First-principles data

r2SCAN+rVV10 predicts that Ba2MgAl2As4 (space group C2/m) has an elastic constant (C46) of 9.3 GPa. r2SCAN meta-GGA predicts that Ni3AuC (space group Pm-3m) has a wavelength (dip in reflectance) of 740 nm and a reflectance (dip in reflectance) of 53 %.